Bi2Se5 (space group C2/m) by LDA => density of states within about 0.2 eV of the Fermi level 0.083 states/eV per atom
Al4 Cu2 Mo1 Nb1 (space group P-4m2) by MS-PBEl => density of states within about 0.2 eV of the Fermi level 0.648 states/eV per atom